Calculated properties

According to DFT-r2SCAN, sodium manganese chromium sulfide (Na₃MnCr₃S₈) (R3̄m, rhombohedral) has a μ_0M_s of 0.50 T.